Simulation summary

Formula	Case	Theory	Remark	r(Ge_attacked···Ge_leaving) [Å]	Interatomic distance from the attacked Ge center to the S of the reacting molecule [Å]	Separation between the incoming molecule's S and the transferred H [Å]	Leaving Ge–transferred H separation [Å]
amorphous GeSe network	reaction Ge-Ge + H2S → Ge-SH + H-Ge of one molecule with one Ge-Ge bond, typical 2.72 Å Ge–Ge bond, attacked Ge bonded to 2 Se and 1 Ge, leaving Ge to 2 Se and 2 Ge at angles 114°, 115°, 127° to the bond, molecule adjacent but unreacted	r2SCAN+rVV10	a learned potential made the glass; other bonds change too	2.56	2.52	1.36	2.68